DFT results

Compound	Case	Functional	Remark	Energy difference between final and initial states, E_f − Ei [eV]
regular Si–O bond in the interfacial region of Si4O5N2 on Si(001)	1.4 Å into the amorphous Si4O5N2 from interface 1, total charge 0, reaction: among the atoms of Si-O + H2, a step that breaks H-H and forms Si-H and O-H	RPBE	one path at one site in one model; the products have a lower arrangement; not checked against measurements	1.87
As dangling bond with mixed Al/Ga/In back bonds (one of each) near the As-terminated In0.5Ga0.5As(001)/Al2O3 interface	1.0 Å into the In0.5Ga0.5As from interface 2, the lower As-terminated (001) face of In0.5Ga0.5As against Al2O3, total charge 0, reaction: As-H + NH3 → As-NH2 + H2	HSE06	one path at one site in one model; an end point may not be fully relaxed; the path dips below its end; not checked against measurements	1.41